Calculated properties

With PBE0-D3(BJ) on r2SCAN+rVV10 geometries, we obtain for the reaction Si-O + H2O → Si-OH + H-O of one molecule with one Si-O bond in densified amorphous SiO2 (lowest found in a search over such bonds) (remark: barely checked against measurements; the glass is a bond-switching model; probably about 0.2 eV too low, to judge by coupled cluster on molecules) an E(TS) − E(free molecule) − E(empty glass) of 0.07 eV.
With optB88-vdW//r2SCAN+rVV10, we obtain for the reaction HfCp(NMe2)3 → Hf(C5H5)(NMe2)2* + NMe2* (HfCp(NMe2)3 = (cyclopentadienyl)tris(dimethylamido)hafnium) at a full inhibitor layer of methanesulfonic acid (bound by MeSO3H → CH3SO3* + ½ H2; 5.7 per nm²), less one molecule per cell, on pristine Ru(0001) (1.57 nm² periodic slab model) (remark: not checked against measurements; a structure isn't fully relaxed; from a constrained structure, not a true saddle; the inhibitors move aside, over an unknown barrier) a transition-state energy referenced to the reactants at infinite separation of 2.82 eV, an activation barrier from the adsorbed state of 3.69 eV and a change in transition-state energy due to the inhibitor (inhibited − uninhibited, most favorable site on each) of 4.52 eV.
Calculations on the reaction [C4H10O3P]* + Mo(PhEt)2 → [C4H10O3P]Mo(PhEt)* + PhEt (Mo(PhEt)2 = bis(ethylbenzene)molybdenum) at a full inhibitor layer of butylphosphonic acid (bound by BuPO3H2 + OH* → PC4H10O3* + H2O; 5.4 per nm²) on amorphous Al₂O₃ with 7.2×10¹⁴ OH/cm² (1.11 nm² periodic slab model) with HSE06-D3(BJ)//r2SCAN+rVV10 (remark: not checked against measurements; from a constrained structure, not a true saddle; one patch of a glass that a learned potential made; the constraint may raise the top; the reference layer relaxed to a lower form; the slab has a lower form) yield a transition-state energy referenced to the reactants at infinite separation of 3.29 eV.
With optB88-vdW//r2SCAN+rVV10, we obtain for the reaction HfCp(NMe2)3 → Hf(C5H5)(NMe2)2* + NMe2* (HfCp(NMe2)3 = (cyclopentadienyl)tris(dimethylamido)hafnium) at a full inhibitor layer of methanesulfonic acid (bound by MeSO3H → CH3SO3* + ½ H2; 6.1 per nm²) on pristine W(110) (1.48 nm² periodic slab model) (remark: not checked against measurements; a surface atom is drawn up, over an unknown barrier; from a constrained structure, not a true saddle; its electronic state is in doubt) a transition-state energy referenced to the reactants at infinite separation of 6.89 eV, an activation barrier from the adsorbed state of 7.91 eV and a change in transition-state energy due to the inhibitor (inhibited − uninhibited, most favorable site on each) of 9.13 eV.
Calculations on the reaction O-H* + Ru(EtCp)2 → O-Ru(EtCp)* + EtCpH (Ru(EtCp)2 = bis(ethylcyclopentadienyl)ruthenium) at a full inhibitor layer of butanal (bound by butanal + H* → C4H9O*; 3.0 per nm²), less one molecule per cell, on hydroxylated ZrO₂(1̄11) in the monoclinic phase, with 4.5 bridging OH/nm² (1.33 nm² periodic slab model) with HSE06-D3(BJ)//r2SCAN+rVV10 (remark: not checked against measurements; an unconfirmed saddle) yield a transition-state energy referenced to the reactants at infinite separation of 1.41 eV, an activation barrier from the adsorbed state of 2.72 eV and a change in transition-state energy due to the inhibitor (inhibited − uninhibited, most favorable site on each) of 0.63 eV.
With HSE06-D3(BJ)//r2SCAN+rVV10, we obtain for the reaction ZrCp(NMe2)3 → Zr(C5H5)(NMe2)2* + NMe2* (ZrCp(NMe2)3 = (cyclopentadienyl)tris(dimethylamido)zirconium) on amorphous HfO2 with 6.7 OH per nm² (1.19 nm² cell) (remark: r2SCAN+rVV10 missed its lab check on barriers; a lower path may exist; one patch of a glass that a learned potential made; the saddle may be that of another motion) a transition-state energy referenced to the reactants at infinite separation of -0.40 eV.
With PBE0-D3(BJ) on r2SCAN+rVV10 geometries, we obtain for the reaction Si-F + HCl → Si-Cl + HF of one molecule with one Si-F bond in amorphous fluorinated silicon oxide (SiOF) with 7 at.% fluorine (simulation cell Si₃₆F₈O₆₈) (for one representative 1.58 Å bond, attacked Si with Si–F 1.58 Å and Si–O 1.60, 1.60 and 1.63 Å, leaving F bonded to 1 Si) (remark: barely checked against measurements; the glass is a bond-switching model; probably about 0.2 eV too low, to judge by coupled cluster on molecules) an E(TS) − E(free molecule) − E(empty glass) of 1.65 eV and an activation barrier ΔE‡ referenced to the molecule's most stable precursor state at the bond of 1.85 eV.
With r2SCAN+rVV10, we obtain for the reaction N-H* + HfCp2Me2 → N-Hf(C5H5)2Me* + CH4 (HfCp2Me2 = bis(cyclopentadienyl)dimethylhafnium) at a full inhibitor layer of acetylacetone (enol) (bound by Hacac + NH2* → C5H7O2* + NH3; 3.4 per nm²) on a-Si₃N₄ surface bearing 4.3 NH₂ groups and 4.3 NH groups per nm² (1.16 nm² periodic slab model) (remark: not checked against measurements; from a constrained structure, not a true saddle; its edge-sharing tetrahedra may be unusually reactive; one patch of a glass that a learned potential made; the slab has a lower form) a transition-state energy referenced to the reactants at infinite separation of 7.35 eV, an activation barrier from the adsorbed state of 8.10 eV and a change in transition-state energy due to the inhibitor (inhibited − uninhibited, most favorable site on each) of 7.28 eV.
Calculations on the reaction Si-O + NH3 → Si-NH2 + H-O of one molecule with one Si-O bond in organosilicate glass (SiCOH) with CH3/Si = 2/3 (Si₂₇C₁₈O₄₅H₅₄ model) (mean from a sample of 3 typical bonds) with rev-vdW-DF2 on r2SCAN+rVV10 geometries (remark: barely checked against measurements; the glass is a bond-switching model; probably about 0.2 eV too low, to judge by coupled cluster on molecules) yield an E(TS) − E(free molecule) − E(empty glass) of 1.61 eV and an activation barrier ΔE‡ referenced to the molecule's most stable precursor state at the bond of 1.80 eV.
With r2SCAN+rVV10, we obtain for the reaction Hf-O + H2O → Hf-OH + H-O of one molecule with one Hf-O bond in Hf₂Si₂O₅N₂ in the amorphous state (attack on Hf (linked to 4 O, 2 N) with O leaving (linked to 1 Si, 2 Hf, at 97° and 100° to the breaking bond), for one representative linkage of 2.11 Å) (remark: barely checked against measurements; a learned potential made the glass; other bonds change too; probably about 0.2 eV too low, to judge by coupled cluster on molecules; the search is unsure in glasses with a metal; the attacked bond doesn't fully break; a higher saddle may lie on the way) an E(TS) − E(free molecule) − E(empty glass) of 1.10 eV.
Calculations on the reaction [C4H9O3P]H* + MoO2Cl2 → [C4H9O3P]MoO2Cl* + HCl at a full inhibitor layer of butylphosphonic acid (bound by BuPO3H2 + OH* → PC4H10O3* + H2O; 4.7 per nm²) on amorphous Ta₂O₅ with 4.7×10¹⁴ OH/cm² (1.27 nm² periodic slab model) with HSE06-D3(BJ)//r2SCAN+rVV10 (remark: not checked against measurements; one patch of a glass that a learned potential made; the slab has a lower form) yield a transition-state energy referenced to the reactants at infinite separation of 0.60 eV, an activation barrier from the adsorbed state of 1.18 eV, an E(adsorbed products) − E(separated reactants) of 0.53 eV and a reaction energy between isolated reactants and isolated products of 0.12 eV.
Calculations on the reaction MoO2Cl2 → MoO2Cl* + Cl* at a full inhibitor layer of HCOOH (bound by HCOOH → CHO2* + ½ H2; 5.6 per nm²), less one molecule per cell, on bare TiN(100) slab (1.78 nm² periodic slab model) with r2SCAN+rVV10 (remark: not checked against measurements; from a constrained structure, not a true saddle) yield a transition-state energy referenced to the reactants at infinite separation of -2.24 eV, an activation barrier from the adsorbed state of 0.18 eV and a change in transition-state energy due to the inhibitor (inhibited − uninhibited, most favorable site on each) of 1.71 eV.
With PBE0-D3(BJ) on r2SCAN+rVV10 geometries, we obtain for the reaction Si-Si + HCl → Si-Cl + H-Si of one molecule with one Si-Si bond in hydrogenated amorphous silicon carbide (a-SiC:H, 42 at.% H, Si₄₀C₄₄H₆₀ cell) (mean from a sample of 3 typical bonds) (remark: barely checked against measurements; the glass is a bond-switching model; probably about 0.2 eV too low, to judge by coupled cluster on molecules; many such bonds gave no path) an E(TS) − E(free molecule) − E(empty glass) of 1.65 eV and an activation barrier ΔE‡ referenced to the molecule's most stable precursor state at the bond of 1.61 eV.
Calculations on the reaction Si-H + H2O → Si-OH + H2 of one molecule with one Si-H bond in hydrogenated silicon nitride glass (SiN:H, H atomic fraction 20%) represented by Si₄₄N₆₂H₂₆ (mean from a sample of 3 typical bonds) with PBE0-D3(BJ) on r2SCAN+rVV10 geometries (remark: barely checked against measurements; the glass is a bond-switching model; probably about 0.2 eV too low, to judge by coupled cluster on molecules) yield an E(TS) − E(free molecule) − E(empty glass) of 1.58 eV and an activation barrier ΔE‡ referenced to the molecule's most stable precursor state at the bond of 2.28 eV.